DFT results

crystal	symmetry	method	mixing enthalpy with respect to I4 MoOBr₄ and I4 MoOCl₄ [meV per atom]
MoOBrCl₃	P1	rev-vdW-DF2	1.584